Computed values

[r2SCAN with independent particles and r2SCANh's gap, at long wavelengths] Ba₃Nb₅O₁₄N (space group Pc), gap: own, wavelength: 589, thickness: 500: static refractive index in the independent-particle approximation = 2.23, static birefringence Δn (IPA) = 0.064
[r2SCAN+U with independent particles and r2SCAN+U's gap, at long wavelengths] MgFe₂PdO₆ (space group R3), gap: own, wavelength: 589, thickness: 200: static refractive index in the independent-particle approximation = 2.86, static birefringence Δn (IPA) = 0.014
[r2SCAN+U with independent particles and G0W0's gap, at long wavelengths] Cr2MoO6 (space group P42/mnm), gap: G0W0, wavelength: 589, thickness: 500: static refractive index in the independent-particle approximation = 2.87, static birefringence Δn (IPA) = 0.130
[r2SCAN with independent particles and HSE06's gap, at long wavelengths] B₆O₇N₅H₁₁ (space group P2₁), gap: HSE06, wavelength: 589, thickness: 500: static refractive index in the independent-particle approximation = 1.59, static birefringence Δn (IPA) = 0.207